monoclinic Ni3 Te4 in C2/m / r2SCAN meta-GGA / energy of formation -0.2 eV/atom
monoclinic Ca1 Li2 Mg2 N6 Si2 Sr1 in C2 / DFT-LDA (remark: doubtful: it includes the strain energy of another functional's geometry) / energy of formation -1.5 eV/atom
Ca2ScBiSn2O9 in Cmmm / MACE-MPA-0 (machine-learned potential) / energy of formation -2.2 eV/atom
rhombohedral ordered Sc₀.₅Al₀.₅N in R-3m / DFT-LDA (remark: doubtful: it includes the strain energy of another functional's geometry) / energy of formation -1.9 eV/atom
monoclinic Ag2 Cu1 S1 Si1 Te3 in Cm / HSE06 hybrid DFT (remark: doubtful: it includes the strain energy of another functional's geometry) / energy of formation -0.2 eV/atom
orthorhombic Au3 Ga1 in Immm / r2SCAN meta-GGA / energy of formation -0.1 eV/atom
orthorhombic Fe1 O3 Pt1 in Cmmm / WC (remark: doubtful: it includes the strain energy of another functional's geometry) / energy of formation -0.9 eV/atom
Sn4SSe3 in Cmmm / r2SCAN meta-GGA / energy of formation -0.4 eV/atom